DFT results

## Sc3P2 (Pnma)
r2SCAN results
plasma energy: 2.0 eV
root mean square Fermi speed: 0.24 ×10⁶ m/s
states of both spins at Fermi level: 0.50 per eV per atom
electron phonon coupling lambda: 0.22
transport electron phonon coupling: 0.23
phonon energy below which half of the transport coupling lies: 24 meV

## LaMg2Cu9 (P63/mmc)
r2SCAN results
plasma energy: 3.9 eV
root mean square Fermi speed: 0.44 ×10⁶ m/s
states of both spins at Fermi level: 0.43 per eV per atom
electron phonon coupling lambda: 0.33
transport electron phonon coupling: 0.32
phonon energy below which half of the transport coupling lies: 14 meV